DFT results

TiRuGe (space group P-6m2) by r2SCAN => electronic density of states near the Fermi level (within about 0.2 eV) 0.788 states/eV per atom, average Fermi velocity 3.681 10⁵ m/s, directionally averaged bare plasma frequency 4.851 eV, ħω_p,ab 5.001 eV, free-carrier plasma energy in the c direction 4.538 eV, direction-averaged ρλ 9.455 10⁻¹⁶ Ω m²
Ti2MoS5Se (space group Cm, #8), in the unit cell of W2MoS5Se by r²SCAN+D3(BJ) => average nearest-neighbor distance ⟨dNN⟩ 2.399 angstrom, average of the 6 shortest interatomic distances from the Ti site 2.410 angstrom
Ag-Sn compound Ag2Sn (space group C2/c, #15) by PBEsol => e-ph coupling constant 0.512, electron mean free path λ (300 K) 8.821 nm
CdSbP (space group I2_12_12_1, #24) by PBEsol => volume 25.6 Å³ per atom
lithium tin arsenide LiSnAs (space group R-3m, #166), -3% (10-10) biaxial strain, out-of-plane dimension fixed by r2SCAN => ΔE vs. the undeformed cell 13.25 meV atom⁻¹, average in-plane stress (tensile positive) -3.430 GPa
Nb-In compound Nb2In (space group I4/mmm, #139) by MS2 => volume 19.0 Å³ per atom
CdBe3S3Se (space group Pmm2, #25), -3% uniaxial strain parallel to [100] by TM => theoretical smallest direct gap 2.623 eV
MgZn4SSe4 (space group R3m) by PET-OMat-S (machine-learned potential) => volume 23.6 Å³ per atom
vanadium cobalt silicide V2CoSi2 (space group Immm, #71) by PBEsol => volume 12.3 Å³ per atom
Cd-Ir-Sn compound CdIr2Sn2 (space group P-3m1, #164) by HSE06 => E_f -0.22 eV atom⁻¹
ZrTaSeTe3 (space group P3m1, #156) by r²SCAN+D3(BJ) => unit-cell parameter a 3.786 angstrom, cell length c 13.31 angstrom, theoretical density 7.376 g/cc, average nearest-neighbor distance ⟨dNN⟩ 2.774 angstrom, minimum distance from Zr to its nearest neighbors 2.669 angstrom, distance from zirconium to the furthest atom in its first coordination sphere 2.891 angstrom
defect stannite cadmium indium telluride by r2SCAN (remark: doubtful) => average electronic part of the relative permittivity 8.354, directionally averaged long-wavelength refractive index 2.890